{"formula": "niobium diboride (NbB2)", "sg": "No. 191", "case": "migration of the aluminum interstitial", "xc": "r2SCAN meta-GGA", "Al magnetic moment in the lowest-energy configuration [μ_B]": 0, "ground-state relaxation volume [Å³]": 21.0, "minimum Al-B distance in the ground state [angstrom]": 2.00, "minimum Al-Nb distance in the ground state [angstrom]": 2.60}